Computed values

C$_6$H$_6$(a) + O(a) → cyclo[CCHCHCHCHCH](a) + OH(a) step on the Rh(111) slab by harmonic transition-state theory on r2SCAN+rVV10//rev-vdW-DF2 (remark: the same calculation in rev-vdW-DF2 missed its lab check on barriers; the slab's lower magnetic state isn't used) => log10 of the forward rate constant in s⁻¹ (200 °C, per site at unit coverages) -4.4, log10 of the forward rate constant in s⁻¹ (300 °C, per site at unit coverages) -1.3, log10 of the forward rate constant in s⁻¹ (400 °C, per site at unit coverages) 1.0, log10 of the backward rate constant in s⁻¹ (300 °C, per site at unit coverages) 5.1
reaction Mo((CH3)3CN)2(N(CH3)2)2* → Mo((CH3)3CN)2(N(CH3)2)* + N(CH3)2* on Mo(321) by harmonic transition-state theory on optB88-vdW//rev-vdW-DF2 (remark: the same calculation in rev-vdW-DF2 missed its lab check on barriers) => log10 of the forward rate constant in s⁻¹ (200 °C) 8.9, log10 of the forward rate constant in s⁻¹ (300 °C) 9.3, log10 of the forward rate constant in s⁻¹ (400 °C) 9.7, log10 of the backward rate constant in s⁻¹ (300 °C, per site at unit coverages) -13.2, log10 of the reaction probability per collision from the gas (300 °C) 0.0
bond-breaking step NH$_2$NH* → NHNH* + H* on fluorine-precovered ruthenium (0001), 9.8 F nm⁻², slab area 1.02 × 10⁻¹⁴ cm² per cell by harmonic transition-state theory on rev-vdW-DF2 (remark: this method missed its lab check on clean surfaces' barriers) => log10 of the forward rate constant in s⁻¹ (200 °C) -5.2, log10 of the forward rate constant in s⁻¹ (300 °C) -1.8, log10 of the forward rate constant in s⁻¹ (400 °C) 0.6, log10 of the backward rate constant in s⁻¹ (300 °C, per site at unit coverages) 4.8
reaction CO* → C* + O* on Si-terminated C54-TiSi2(111) by harmonic transition-state theory on rev-vdW-DF2 (remark: this method missed its lab check on barriers; the surface itself rearranges; a much lower path may exist; only an estimate, as no saddle converged) => log10 of the forward rate constant in s⁻¹ (200 °C) 1.7, log10 of the forward rate constant in s⁻¹ (300 °C) 3.5, log10 of the forward rate constant in s⁻¹ (400 °C) 4.7, log10 of the backward rate constant in s⁻¹ (300 °C, per site at unit coverages) -4.6, log10 of the reaction probability per collision from the gas (300 °C) -1.2
the reaction CH3CH2OH* → CH3CHOH* + H* on Cu(111) by harmonic transition-state theory on optB88-vdW//rev-vdW-DF2 (remark: the same calculation in rev-vdW-DF2 missed its lab check on barriers) => log10 of the forward rate constant in s⁻¹ (200 °C) -0.7, log10 of the forward rate constant in s⁻¹ (300 °C) 1.6, log10 of the forward rate constant in s⁻¹ (400 °C) 3.2, log10 of the backward rate constant in s⁻¹ (300 °C, per site at unit coverages) 9.8, log10 of the reaction probability per collision from the gas (300 °C) -9.9
SiO* → O* + Si* on Ir(211) by harmonic transition-state theory on r2SCAN+rVV10//rev-vdW-DF2 (remark: the same calculation in rev-vdW-DF2 missed its lab check on barriers; the saddle has no imaginary mode on a rigid slab) => log10 of the forward rate constant in s⁻¹ (200 °C) -3.0, log10 of the forward rate constant in s⁻¹ (300 °C) -0.2, log10 of the forward rate constant in s⁻¹ (400 °C) 1.7, log10 of the backward rate constant in s⁻¹ (300 °C, per site at unit coverages) 0.1, log10 of the reaction probability per collision from the gas (300 °C) 0.0
the reaction Al(CH3CH(CH2)CH3)3* → Al(CH3CH(CH2)CH3)2* + CH3CH(CH2)CH3* on Al/Ni-terminated NiAl(110) precovered with 3.0 (Cp) per nm², 1.64 nm² cell by harmonic transition-state theory on optB88-vdW//rev-vdW-DF2 (remark: the same calculation in rev-vdW-DF2 missed its lab check on clean surfaces' barriers; it may split as it lands; the barrier may be too high, as the path starts above the reactants' lowest state; the saddle has no imaginary mode on a rigid slab; may be too fast, as any rise to the separated fragments isn't counted) => log10 of the forward rate constant in s⁻¹ (200 °C) -7.4, log10 of the forward rate constant in s⁻¹ (300 °C) -4.2, log10 of the forward rate constant in s⁻¹ (400 °C) -2.0
elementary step CH$_3$CCHCCH* → CH$_2$CCHCCH* + H* at the Al/Co-terminated (110) surface of CoAl by harmonic transition-state theory on optB88-vdW//rev-vdW-DF2 (remark: the same calculation in rev-vdW-DF2 missed its lab check on barriers) => log10 of the forward rate constant in s⁻¹ (200 °C) 4.5, log10 of the forward rate constant in s⁻¹ (300 °C) 5.8, log10 of the forward rate constant in s⁻¹ (400 °C) 6.8, log10 of the backward rate constant in s⁻¹ (300 °C, per site at unit coverages) 3.1